(CH$_{3}$)$_{3}$CNH$_{2}$ on the (110) surface of molybdenum precovered with 3.6 N(CH$_{3}$)$_{2}$ species per nm², lateral cell area: 1.12 nm²; RPBE//rev-vdW-DF2 (remark: the same calculation in rev-vdW-DF2 missed its lab check on clean surfaces; the layer rearranges into a higher form than its reference, and a lower one may exist); E$_{ad}$ (negative = bound) 1.50 eV; ΔE$_{ads}$ relative to the clean surface (positive = weaker adsorption) 1.86 eV
Ru(C6H6)(chd) adsorbed on Al-terminated RuAl(100) precovered with 6.2 CH3 per nm², 1.61 nm² cell, chd: 1,3-cyclohexadiene; optB88-vdW//rev-vdW-DF2 (remark: the same calculation in rev-vdW-DF2 missed its lab check on clean surfaces); E$_{ad}$ (negative = bound) -0.99 eV; ΔE$_{ads}$ relative to the clean surface (positive = weaker adsorption) -0.24 eV
CoCp(CO)2 adsorbed on a free monolayer of WS2, undissociated, 0.72 molecules/nm²; ωB97M-V//r2SCAN+rVV10 (remark: not checked against measurements); energy of adsorption, negative when adsorption is favorable -0.61 eV
BF$_{3}$ on amorphous HfO$_{2}$ (6.7 F per nm²), undissociated, 0.84 molecules/nm²; HSE06-D3//r2SCAN+rVV10 (remark: not checked against measurements; one small patch, and a learned potential made the glass; the surface is metastable, as it has a lower form); energy of adsorption, negative when adsorption is favorable -1.53 eV